Calculated properties

Compound	Space group	System	Functional	Net magnetic moment [μB per atom]	lab value
Pb₃FeNb₂O₉	P3̄m1, #164	at the lattice parameters of Ba₃FeNb₂O₉	r²SCAN	0.3	-
MnCo₂Ge	Fm3̄m, #225	P = 10 GPa	AM05	1.2	MnCo2Ge (L2_1, Fm-3m) at ambient pressure: saturation moment per atom = 1.21 μB